First-principles data

We ran r²SCAN on V2AlC (P63/mmc) (MAX-phase structure, in shear on (0001) along [2-1-10], other stresses relaxed) (remark: not checked against measurements) and found that its engineering shear strain γ_m corresponding to the stress maximum is 14 %.

When trigonal Pd2Al3 (P-3m1, trigonal) (D5₁₃ structure, (11-20)[0001] shear, all other stress components relaxed) is calculated with RPBE (remark: not checked against measurements; the indices depend on the axes' setting, which may be turned 180° about c from the usual one), the engineering shear strain γ_m corresponding to the stress maximum is 16.4 %.

We ran RPBE on TiAl (P4/mmm) (L10 structure, in shear on (110) along [1-10], other stresses relaxed) (remark: not checked against measurements) and found that its engineering shear strain γ_m corresponding to the stress maximum is 22.1 %.

We ran r²SCAN on an ordered alloy with Te on 1 of 16 Si sites in Si (Fd-3m) (neutral Si15Te cell of symmetry R3m, in shear on (111) along [11-2], other stresses relaxed) (remark: not checked against measurements; another distortion may set in much earlier; the structure may change to another form before the highest stress; the cell distorts with no load, and only one orientation of that was followed; a metastable form, as the cell has a lower one with no load; earlier instabilities weren't tested) and found that its engineering shear strain γ_m corresponding to the stress maximum is 42 % and its ideal shear strength change (τ_alloy − τ_host)/τ_host is -19.3 %.